Computed values

compound	space group	method	result
WNb6Ta	P4/mmm, #123	r2SCAN	PDOS(EF) of tantalum 5d orbitals per eV per atom of Ta 1.15; PDOS(EF) of niobium 4d orbitals per eV per atom of Nb 1.05; PDOS(EF) of tungsten 5d orbitals per eV per atom of W 0.79
V6PdAl	Pm-3	r2SCAN	PDOS(EF) of vanadium 3d orbitals per eV per atom of V 1.14; PDOS(EF) of palladium 4d orbitals per eV per atom of Pd 0.30; PDOS(EF) of aluminum 3p orbitals per eV per atom of Al 0.24
Y2Ag2Zn3	C2/m	r2SCAN	PDOS(EF) of yttrium 4d orbitals per eV per atom of Y 1.04; PDOS(EF) of silver 4d orbitals per eV per atom of Ag 0.045; PDOS(EF) of zinc 3d orbitals per eV per atom of Zn 0.008
Zn4Ag4Ba	I4/m, #87	r2SCAN	PDOS(EF) of barium 5d orbitals per eV per atom of Ba 0.83; PDOS(EF) of silver 4d orbitals per eV per atom of Ag 0.039; PDOS(EF) of zinc 3d orbitals per eV per atom of Zn 0.005